Computed values

wurtzite-phase Al0.67Sc0.33N(0001) layer between two molybdenum (110) contacts held at the same potential, 8 cation planes thick, ordered alloy with zigzag chains of the rarer cation, at -1% biaxial strain, bcc Mo strained to fit the film, abrupt single-domain model, at the interface that the polarization points away from / r2SCAN+rVV10 (remark: not checked against measurements; the electrode is strained by up to 5.3%) / number of contacts per unit area between film Sc and electrode Mo atoms 14.8 per nm² / smallest interatomic separation between film-side Sc and electrode-side Mo 2.79 Å / average Sc(film)–Mo(electrode) contact distance 3.27 Å